DFT results

K2SrPbGe2O7 (P3) / LDA (remark: doubtful: the cell and its end members may not have kept one structure) / energy of mixing from K2Pb2Ge2O7 and K2Sr2Ge2O7 in the P-3 structure 1.114 meV/atom